Computed values

trigonal Cd6TeS5 (No. 157)
functional: Stillinger-Weber (force field)
lowest ω_opt(Γ) (< 0 if imaginary): 84.53 cm^-1

Li2YSbS4 (I-4m2)
functional: PBEsol
lowest ω_opt(Γ) (< 0 if imaginary): -104.5 cm^-1
optical reflectance for 589 nm light: 16.91 %
n at 589 nm: 2.268
optical extinction coefficient at a wavelength of 589 nm: 0.488
n at 193 nm: 2.047
optical extinction coefficient at a wavelength of 193 nm: 1.807

orthorhombic Co3NiCu2 (No. 38)
functional: MACE-MPA-0 (machine-learned potential)
lowest ω_opt(Γ) (< 0 if imaginary): 144.7 cm^-1

rhombohedral RbAuF6 (No. 166)
functional: PBEsol
lowest ω_opt(Γ) (< 0 if imaginary): -42.64 cm^-1
relative permittivity ε_r (electronic contribution, averaged over directions): 2.461
isotropically averaged refractive index n(λ → ∞): 1.569
birefringence (n_e − n_o): 0.043

Cd2Sn3O8 (C2/m)
functional: SevenNet-l3i5 (machine-learned potential)
lowest ω_opt(Γ) (< 0 if imaginary): 84.42 cm^-1

InGa2Sb3 (Imm2)
functional: PET-OMat-S (machine-learned potential)
lowest ω_opt(Γ) (< 0 if imaginary): 43.43 cm^-1

monoclinic Cr3Ru7 (No. 12)
functional: SevenNet-0 (machine-learned potential)
lowest ω_opt(Γ) (< 0 if imaginary): 51.72 cm^-1

trigonal BaTaIrO6 (No. 149)
functional: PBEsol
lowest ω_opt(Γ) (< 0 if imaginary): 78.88 cm^-1

triclinic C10H22MnN4O16P4 (No. 2), at p = 2.5 GPa
functional: rVV10
lowest ω_opt(Γ) (< 0 if imaginary): 63.95 cm^-1

hexagonal HfZr (No. 187), (0001) plane strained biaxially by +3%, remaining dimensions unchanged
functional: PBEsol
lowest ω_opt(Γ) (< 0 if imaginary): 84.94 cm^-1

2H-Au
functional: PBEsol
lowest ω_opt(Γ) (< 0 if imaginary): 39.63 cm^-1

orthorhombic VCr2MgB4 (No. 47)
functional: SevenNet-l3i5 (machine-learned potential)
lowest ω_opt(Γ) (< 0 if imaginary): 161.9 cm^-1

tetragonal Cs2AgAuCl6 (No. 139), [001] axis strained uniaxially by +1.6%
functional: PBEsol
lowest ω_opt(Γ) (< 0 if imaginary): 34.90 cm^-1

orthorhombic Ga2BiSbO8 (No. 71)
functional: MACE-MPA-0 (machine-learned potential)
lowest ω_opt(Γ) (< 0 if imaginary): 78.45 cm^-1

orthorhombic Ga4AlSb2As3 (No. 44)
functional: PBEsol
lowest ω_opt(Γ) (< 0 if imaginary): 45.55 cm^-1

tetragonal Mo8Pd (No. 139)
functional: SevenNet-0 (machine-learned potential)
lowest ω_opt(Γ) (< 0 if imaginary): 62.27 cm^-1